DFT results

4H-SiC (P63mc), zirconium dopant on a carbon site, at the 2a Wyckoff position with 4 Si nearest neighbours, average distance 1.89 Å / HSE06 / shortest Zr–C separation, defect charge +1: 2.31 Å / distance of the Zr atom from the lattice site, charge +1: 0.97 Å / shortest Zr–Si separation, defect charge 0: 2.31 Å / distance of the Zr atom from the lattice site, charge 0: 0.99 Å / shortest Zr–C separation, defect charge -1: 2.30 Å / distance of the Zr atom from the lattice site, charge -1: 0.97 Å
the gas-phase dissociative electron attachment e⁻ + La(SiH3)Cl2 → LaCl2⁻ + SiH3 / ωB97M-V//ωB97X-D3(BJ) (remark: not checked against measurements) / thermochemical threshold at 0 K: 1.17 eV
OH-terminated amorphous SiO2 (4.1 OH nm⁻²), Mo(CO)6 adsorbed on a full inhibitor layer of butyl(dimethylamino)dimethylsilane (bound by SiMe2(nBu)(NMe2) + H* → SiC6H15* + C2H7N; 2.1 per nm²), 1.45 nm² supercell / HSE06-D3(BJ)//r²SCAN+rVV10 (remark: not checked against measurements; one patch of a glass that a learned potential made; the slab has a lower form) / molecular ΔE_ads (negative for binding): -0.52 eV
initially bare Si0.5Ge0.5(100), with buckled dimers (p(2×2)), after adsorbing 0.8 HF per nm², 1.23 nm² cell / rev-vdW-DF2//r²SCAN+rVV10 (remark: one random arrangement of the alloy; r2SCAN+rVV10 missed its lab check on level shifts) / vacuum potential energy step change from the unmodified surface, relative to the deep-slab potential: 0.12 eV
NH3 adsorbed on bare Mo(110), coverage 0.89 per nm², intact / RPA@PBEsol//r²SCAN+rVV10 (remark: not checked against measurements) / adsorption energy, defined as E(adsorbate/surface) − E(surface) − E(free adsorbate): -1.04 eV
wurtzite-type AlN with lutetium substituted on 33.3% of the cation sites, (0001) film under -3% biaxial strain, one quasirandom Al32Lu16N48 supercell, lowest of the unconstrained polarization-reversal paths found, 48 f.u. reversed / LDA (remark: not checked against measurements) / polarization reversal barrier: 56.2 meV per formula unit
the reaction BHF2* → BHF* + F* on Ru(0001) / harmonic transition-state theory on rev-vdW-DF2 (remark: this method missed its lab check on barriers; a reactant or product has no intact minimum) / log10 kf(200 °C) in s⁻¹: 5.5 / log10 kf(300 °C) in s⁻¹: 6.7 / log10 kf(400 °C) in s⁻¹: 7.6 / log10 of the reactive sticking coefficient at 300 °C: -0.7
NO/fluorinated rutile-TiO2(110) (F_t 5.2 nm⁻², F_br 5.2 nm⁻²), adsorbed without dissociation, 0.87/nm² / r²SCAN+rVV10 (remark: not checked against measurements; the gap nearly closes, so it's sensitive to the cell and method; depends on the slab's thickness; the surface is metastable, as it has a lower form) / adsorption energy, defined as E(adsorbate/surface) − E(surface) − E(free adsorbate): -0.46 eV
Ge(111):H (1 H per top Ge), etch step (*Ge)3GeF + HF(g) → (*Ge)2GeF2 + *GeH (HF breaking the Ge-Ge back bond), 1.25 nm² surface cell / transition-state theory on HSE06-D3(BJ)//r²SCAN+rVV10 with a ωB97M-V cluster correction (remark: r2SCAN+rVV10 missed its lab check on barriers) / log10 of the reaction rate per free site in s⁻¹ from the gas phase at 1 Torr and 25 °C: -26.4 / log10 of the reaction rate per free site in s⁻¹ from the gas phase at 1 Torr and 250 °C: -13.8 / log10 of the reaction rate per free site in s⁻¹ from the gas phase at 1 Torr and 600 °C: -7.0 / base-10 logarithm of the first-order rate constant in s⁻¹ for reaction of the adsorbed reactant at 25 °C: -22.8 / base-10 logarithm of the first-order rate constant in s⁻¹ for reaction of the adsorbed reactant at 250 °C: -7.7 / base-10 logarithm of the first-order rate constant in s⁻¹ for reaction of the adsorbed reactant at 600 °C: 0.3
otherwise Cl-terminated Si(001)-(2×1), reaction Ge2H6(g) → GeH3* + GeH3* (dissociative adsorption) at the two atoms of one dimer (bare Si and bare Si), 2.36 nm² surface cell / rev-vdW-DF2//r²SCAN+rVV10 (remark: not checked against measurements) / adsorption energy before reaction (negative if bound): -0.78 eV / energy of the product relative to the separated reactants: -2.44 eV
interstitial H in the SiO2/Si(110) interface region, 3.4 Å into Si from interface 2, 2 Si bonds at q = +1, 1 Si bonds at q = -1 / HSE06 (remark: one site in one model; a metastable level; its depth differs with its charge; this method missed its lab check) / trap energy ET − EV for the 0/-1 transition, with respect to the a-SiO2 valence band: 4.45 eV / conduction band minimum of amorphous SiO2 minus the (0/-1) charge transition level: 3.03 eV
amorphous InGaZnO4, Ga atom (bonded to 4 O; 3.28 Å from the defect) at interstitial H (charge -1; as H on metal; nearest metals Zn at 1.6 Å, Zn at 1.7 Å, In at 3.2 Å, In at 3.2 Å and Ga at 3.3 Å) / LAK on r²SCAN geometries (remark: such values missed their lab check; a learned potential made the glass; usually not the lowest form at this charge) / ⁷¹Ga QCC (C_Q): -11.1 MHz